compound; space group; case; method; remark; surface energy [J m-2]
Fe2PtPdNi2; P4/mmm; (101) surface, 10.2 Å film; HSE12s; doubtful: it includes the strain energy of another functional's geometry; 1.6